Calculated properties

HSEsol predicts that a sheet of Ge4SeS3 has an electron affinity of 3.06 eV.

r2SCAN gives the (110) gamma-copper monoiodide surface (14.8 Å film) an electron affinity of 2.88 eV. Experimentally, CuI (F-43m) has an electron affinity of 3 eV.

PBE predicts that the (10-10) surface of wurtzite AlP (P63mc) (10.0 Å film) has an electron affinity of 3.89 eV.

r2SCAN predicts that the (11-20) surface of Al2O3 (R3m) (7.5 Å film) has an electron affinity of 2.98 eV. In the lab, Al2O3 (phase not stated) shows an electron affinity of 1.35 eV.

HSEsol gives the (100) In2GaAs3 surface (Imm2) (8.4 Å film) an electron affinity of 3.74 eV.

PBE gives the (010) ordered Mg0.4Cd0.2Hg0.4S0.4Te0.6 surface (Cm) (4.4 Å film) an electron affinity of 3.36 eV.

PBE+D3(BJ) gives the (110) indium pyrosilicate surface (C2/m) (15.4 Å film) an electron affinity of 5.26 eV.

SCAN predicts that the (001) surface of MgTa2O6 (P42/mnm) (18.4 Å film) has an electron affinity of 4.75 eV.

PBE gives the (0001) phenacite-type trigermanium tetranitride surface (6.2 Å film) an electron affinity of 5.20 eV.

LDA predicts that the (010) ordered NbAs0.5P0.5 surface (Imm2) (3.4 Å film) has an electron affinity of 5.06 eV.

PBE+D3(BJ) gives a 2D sheet of WSeTe (P-3m1) (3 layers) (remark: doubtful) an electron affinity of 3.42 eV.

PBE+D3(BJ) predicts that a 2D sheet of BiSbSeTe2 (P21/m) (1 layer) has an electron affinity of 4.33 eV.